First-principles data

PBEsol on r2SCAN+rVV10 geometries run on free-standing (001) slab of polar orthorhombic (Pca21) Hf0.5Zr0.5O2 with 6 cation layers, polar axis c, Hf and Zr in alternate planes, 1×2 cell, with 2 × (OH⁻ added on the positive face and H⁺ added on the negative face), doped with 1 Ge for Hf per 53 Å² cell, dopants in the outermost cation layer at the polarization's positive face (remark: not checked against measurements) finished: ΔE_sol(Ge) (rutile GeO2 in, monoclinic HfO2 out) = -0.416 eV per Ge
RPBE on rescaled r2SCAN geometries run on WSi2 (I4/mmm), free-standing 0.39 nm thick (001) film, 3 atomic layers, both faces Si-terminated and cut 1.29 Å above the next W layer, 300 K, current along [110] (remark: not checked against measurements; a lower magnetic state may have been missed) finished: G_ball/W (ΔE_F = -0.2 eV) = 7.11 G₀/nm, G_ball/W (ΔE_F = -0.1 eV) = 7.53 G₀/nm, G_ball/W (ΔE_F = +0.1 eV) = 7.06 G₀/nm, G_ball/W (ΔE_F = +0.2 eV) = 7.17 G₀/nm
LC-ωPBE-D3(BJ)/SMD//B3LYP-D4 run on aqueous cleavage of the Si-Si bond of SiH3-SiH3 (a cluster model of silicon) by water (helped by NH3), 3 further explicit waters, etchant at 1 mol/L, associative path (remark: this method missed its lab check; the change with temperature is unreliable) finished: log10 of the Eyring rate constant per bond (s⁻¹) at 80 °C and 1 M etchant = -2.4
r2SCAN+rVV10 run on Sr-substituted rutile TiO2 (8-f.u. supercell, 2 Sr_Ti, 2 oxygen vacancies), lowest arrangement found, stress-free, space group P1, the ideal rutile cell's axes a ≤ b (remark: this method missed its lab check; the rutile cell is probably only metastable; the rutile cell is partly reconstructed; functionals give different forms of the rutile cell; undoped rutile TiO2 comes out much too soft) finished: soft TO mode frequency for E ∥ a = 73 cm-1, soft-mode frequency along the b axis = 251 cm-1, soft phonon frequency for polarization along c = 306 cm-1, Δε_soft/ε_ion along a = 0.18, fraction of the b-axis ionic permittivity due to the soft mode = 0.10, relative contribution of the soft mode to the lattice dielectric constant along c = 0.08
ωB97M-V/SMD//B3LYP-D4 with 12 explicit outer waters run on [WF5(H2O)] + F⁻ = [WF6]⁻ + H2O in water (remark: this method missed its lab check; the method's mean absolute error on like measurements is 1.8 log units; a species often fell apart among outer waters) finished: log10 of the stability constant at 25 °C = 3.1, standard Gibbs free energy of reaction at 25 °C = -17.7 kJ mol⁻¹
PBE0-D3(BJ)//ωB97X-D3(BJ) run on the gas-phase dissociative ionization e⁻ + ZnH(iPr) → ZnH + iPr⁺ + 2 e⁻ (remark: not checked against measurements) finished: reaction threshold energy from thermochemistry at 0 K = 9.86 eV
HSE06-D3(BJ)//r2SCAN+rVV10 with a ωB97M-V cluster correction run on otherwise bromine-terminated Si(001) 2x1 surface, reaction GeH4(g) → GeH3* + H* (dissociative adsorption) at the two atoms of one dimer (bare Si and bare Si), 2.36 nm² cell (remark: r2SCAN+rVV10 missed its lab check on barriers) finished: ΔE‡ (from the adsorbed state) = 0.37 eV, transition state energy with respect to the isolated reactants = -0.31 eV, activation energy of the reverse reaction = 2.25 eV
DD-PBE0 + transition-state theory with r2SCAN prefactors run on an O vacancy in amorphous In-Ga-Zn oxide (In:Ga:Zn = 3:1:2), 168-atom sample no. 7 (remark: a learned potential made the glass; not checked against measurements) finished: E_a of defect diffusion in charge state +2, 100–400 °C = 1.66 eV, base-10 logarithm of the diffusivity prefactor D_0 in cm²/s in the +2 charge state, 100–400 °C = -1.3
HSE06 on r2SCAN geometries run on amorphous In-Ga-Zn oxide (In:Ga:Zn = 2:1:1), In atom (bonded to 6 O; 3.65 Å from the defect) at an O vacancy (charge 0; the missing O was bonded to 2 In and 1 Ga; nearest metals In at 1.6 Å, In at 1.8 Å, In at 2.7 Å, Ga at 2.8 Å and Ga at 3.4 Å) (remark: such values missed their lab check, which had only other elements; a learned potential made the glass) finished: ¹¹⁵In NQCC (C_Q) = -246 MHz
LAK + Landauer transport run on N-terminated rock-salt TaN(111) / CsCl-type NiAl(110) junction, listed from the bottom up, matched at 11:8 surface cells, strained by up to 1.8%, each crystal's close-packed rows turned from the last one's by 8° (remark: the same calculation in r2SCAN missed its lab check on sharp joins of pure metals; an idealized interface) finished: specific resistance = 4.45 fΩ m², mean electron reflection coefficient for incidence from the bottom TaN layer = 88.5 %, mean electron reflection probability for incidence from the upper NiAl = 81.4 %, Landauer conductance per unit area = 0.1910 ×10¹⁵ S/m²
PBEsol on r2SCAN+rVV10 geometries run on free-standing (001) slab of polar orthorhombic (Pca21) HfO2 with 8 cation layers, polar axis c, bare, faces named by its polarization as cut (remark: not checked against measurements; the film left that phase as it relaxed, and what it became depends on the search) finished: slab energy in excess of the bulk crystal divided by the total area of both surfaces = 1.434 J/m², E_rel (reference: bulk monoclinic P21/c) = 353.1 meV per cation, E_vac(P+ face) − E_vac(P− face) = 0.00 eV
r2SCAN-D4//ωB97X-D3(BJ) run on gas-phase ligand-exchange reaction CuI + BH3 → CuH + BH2I (remark: not checked against measurements) finished: enthalpy of reaction at 298 K = 75.2 kJ mol⁻¹
ωB97M-V/SMD//B3LYP-D4 with no outer waters run on the aqueous conversion of [MoO3(C2H3O2)(OH)]²⁻ (distorted trigonal bipyramidal, singlet, ligand bound by 1 carboxyl O) to [MoO3(C2H3O2)(OH)(H2O)]²⁻ (octahedral, singlet, ligand bound by 1 carboxyl O), balanced by liquid water; ligand, in any protonation state: acetate (remark: not checked against measurements) finished: ΔG°(25 °C) = 19.4 kJ mol⁻¹
transition-state theory on r2SCAN+rVV10 run on a-Al2O3 (7.2 OH/nm²), reaction O-H* + RuO4 → O-RuO3(OH)*, 1.11 nm² cell, gas at 10 Pa (remark: this method missed its lab check on sticking probabilities; includes a surface proton's move; one patch of a glass that a learned potential made; other bonds change too; the product can fall back, so it assumes a further step that takes 1 s; the slab has a lower form; with estimated vibrations) finished: log10 of the net rate per site in s⁻¹ at 150 °C, for this reaction in the absence of competing ones = -13.7, log10 of the net rate per site in s⁻¹ at 250 °C, for this reaction in the absence of competing ones = -13.7, log10 of the net rate per site in s⁻¹ at 350 °C, for this reaction in the absence of competing ones = -13.7, log10 of the net rate per site in s⁻¹ at 450 °C, for this reaction in the absence of competing ones = -13.7
DD-r2SCAN run on alpha-quartz SiO2 (P3221), Os on Si's site, net spin 0 μB at charge 0 and 1 μB at charge -1, in a metastable form at charge -1 (remark: the spin is unsure; a lower electronic state was found; such values missed their lab check) finished: vertical optical emission energy, conduction band to defect, charge 0 before capture = 2.01 eV, vertical optical transition energy for electron ionization at q = -1 = 6.15 eV, vertical emission energy for radiative hole capture at charge state -1 = 4.43 eV, vertical optical transition energy for hole ionization at q = 0 = 8.57 eV
CCSD(T)//ωB97X-D3(BJ) run on reaction SnOI(g) → SnO(g) + I(g) (remark: not checked against measurements) finished: BDE(0 K) = 0.51 eV
LDA on r2SCAN+rVV10 geometries run on unsupported 6-cation-layer slab model of the rutile (P42/mnm) GeO2 (110) surface, bare (remark: not checked against measurements) finished: surface energy per unit area (mean of both faces) = 1.30 J/m², relative energy with respect to the bulk rutile phase (P42/mnm) = 242.0 meV per cation, unsigned vacuum potential jump ΔV_vac between opposite faces = 0.00 eV
r2SCAN meta-GGA run on ordered Ge0.25Si0.75 (P-4m2), vanadium replacing Ge, an ordered alloy finished: N_unpaired (q = 0) = 1, N_unpaired (q = -1) = 2, on-site magnetic moment of V in the 0 charge state, integrated over the PAW sphere = 1.21 Bohr magnetons, on-site magnetic moment of V in the -1 charge state, integrated over the PAW sphere = 1.84 Bohr magnetons
B2GP-PLYP-D3(BJ)//ωB97X-D3(BJ) run on the gas-phase dissociative electron attachment e⁻ + MoCl(CO)3 → Mo(CO)3⁻ + Cl (remark: not checked against measurements) finished: reaction threshold energy from thermochemistry at 0 K = 2.19 eV
r2SCAN on HSE06 geometries run on IGZO (P2/m), vacancy-Ga pair (Va_In–Ga_Zn), Ga and Zn ordered in rows, charge -1, spin 1/2, on the In site with 6 O at a mean 2.19 Å, about Cs symmetry, nucleus: In with 6 O at 2.11 to 2.29 Å, 3.97 Å from the atom with the most spin, mean of 2 alike (remark: the isotropic part lacks core polarization) finished: indium-115 isotropic HFC constant = -8.48 MHz, ¹¹⁵In anisotropic HF coupling A_aniso (A∥ = A_iso + 2A_aniso) = 0.23 MHz
r2SCAN molecular dynamics run on aluminum nitride (P6_3mc), Al primary knock-on atom (PKA), wurtzite structure, bonded to 4 N, 192-atom cell at 0 K, kicked about 3° off the line of one of its bonds, away from that neighbour, 67° from pointing at a bonded neighbour, 72° from the c axis, on a line that passes 1.3 Å from the Al atom 4.2 Å ahead (remark: not checked against measurements) finished: minimum recoil energy to leave any persistent lattice defect = 28.4 eV, threshold displacement energy for Frenkel pair formation (not necessarily involving the struck atom) = 28.4 eV
harmonic transition-state theory on RPBE//rev-vdW-DF2 run on C2H2* + O* → CHC* + OH* on Mo(111) finished: base-10 logarithm of the per-site forward rate constant in s⁻¹ at 200 °C and unit coverages = 2.4, base-10 logarithm of the per-site forward rate constant in s⁻¹ at 300 °C and unit coverages = 4.3, base-10 logarithm of the per-site forward rate constant in s⁻¹ at 400 °C and unit coverages = 5.6, log10(k_rev/s⁻¹) at 300 °C, per site at unit coverages = 4.4
PBE0-D3(BJ) run on gas-phase reaction SnMe3I → SnMe2I + Me finished: BDE_298 = 275.6 kJ mol⁻¹, entropy of reaction, ΔS_rxn (T = 298 K, P = 1 bar) = 165 J/(mol K)
LAK on r2SCAN geometries run on amorphous GaZnO_x (Ga/Zn = 2/1), Zn atom (neighbours O at 1.96, 1.99, 1.99 and 2.06 Å; nearest metal Ga at 2.82 Å; 4.5 Å from the defect) at an O vacancy (charge +1; the missing O was bonded to 1 Ga and 2 Zn; nearest metals Zn at 1.5 Å, Ga at 2.0 Å, Zn at 2.8 Å, Ga at 3.0 Å and Zn at 3.1 Å) (remark: a learned potential made the glass; this form is never the stable one in HSE06) finished: s-like net spin within the atom's PAW radius = 0.002 electrons, p-projected spin density integrated over the atomic PAW sphere = 0.002 electrons, atomic d spin population ρ_d within the PAW radius = 0.001 electrons